Au-doped Σ5 (210)[001] symmetric tilt grain boundary of bcc Mo, substituting for Mo on the boundary plane, one solute atom per 0.89 nm² by DFT-r2SCAN (remark: this method missed its lab check) => impurity segregation energy with respect to the substitutional position in bulk Mo (negative = attractive) -0.90 eV
SnS-type monolayer of SnSiTe2 (Si and Te above, Sn and Te below), optimized from a polar starting geometry by DFT (LDA) (remark: not checked against measurements; another form is lower than the polar one) => theoretical band-gap energy 0.50 eV
gaseous Mn(NH2)(CO)3⁻, doublet, anion of: amidotricarbonylmanganese by ωB97X-D3(BJ) => minimum Hirshfeld spin population on a single CO ligand -0.02, highest Hirshfeld spin density on any one CO ligand 0.05
non-crystalline In–Ga–Zn oxide with [In]:[Ga]:[Zn] = 1:1:4, Zn atom (bonded to 4 O; 3.76 Å from the defect) at an O vacancy (charge 0; the missing O was bonded to 4 Zn; nearest metals Zn at 1.6 Å, Zn at 1.9 Å, Zn at 1.9 Å, Zn at 3.0 Å and In at 3.6 Å) by HSE06 on r²SCAN geometries (remark: such values missed their lab check; a learned potential made the glass) => ⁶⁷Zn quadrupole coupling constant (C_Q) 38.1 MHz
cubic Al8 As7 Sb1 [F-43m, cubic], point defect P_Al, ordered alloy, 16e site, 3 As + 1 Sb neighbours at a mean 2.49 Å by DD-RSH-CAM => zero-phonon line for electron capture in charge state +2 1.03 eV, reorganisation energy λ for electron capture by a centre of charge +2 0.22 eV, average phonon energy for electron capture in charge state +2 31 meV, lower limit of the Huang-Rhys parameter for electron capture at q = +2 7.1, classical ΔEb for nonradiative electron capture at charge +2 0.75 eV, emission peak energy for radiative electron capture in charge state +2 0.81 eV
reaction TiI4(g) + 3/2 Si2H6(g) → TiSi2(s) + SiI4(g) + 9/2 H2(g) by optB88-vdW//rev-vdW-DF2 (remark: this method missed its lab check, putting depositions too far uphill) => reaction energy (electronic) 0.12 eV, Gibbs free energy of reaction at 200 °C and 1 bar partial pressure of each gas -1.30 eV, Gibbs free energy of reaction at 300 °C and 1 bar partial pressure of each gas -1.57 eV, Gibbs free energy of reaction at 400 °C and 1 bar partial pressure of each gas -1.83 eV
(101)-oriented alpha-cristobalite SiO2 with a silanol number of 4.9 OH/nm2 (all single silanols), reaction Ge-O-H* + AlMe3 → Ge-O-AlMe2* + CH4 (next cycle's ligand exchange; following O-H* + GeCl4 → O-GeCl3* + HCl and then O-GeCl3* + H2O → O-GeCl2(OH)* + HCl and then O-GeCl2(OH)* + H2O → O-GeCl(OH)2* + HCl and then O-GeCl(OH)2* + H2O → O-Ge(OH)3* + HCl; the grafted Ge is bonded to one O of the surface), 1.63 nm² supercell by transition-state theory on HSE06-D3(BJ)//r²SCAN+rVV10 (remark: r2SCAN+rVV10 missed its lab check on barriers) => log10(k/s⁻¹) from the adsorbed state at 100 °C 7.1, log10(k/s⁻¹) from the adsorbed state at 200 °C 8.4, log10(k/s⁻¹) from the adsorbed state at 300 °C 9.3, log10(k/s⁻¹) from the adsorbed state at 400 °C 9.8
diffusion of the pair of substitutional Ru and a vacancy on Rh sites along the Σ3 (112)[1-10] symmetric tilt grain boundary in CsCl-type RhAl by DFT-r2SCAN (remark: not checked against measurements) => segregation energy relative to the same defect in bulk RhAl (negative = favourable) -0.07 eV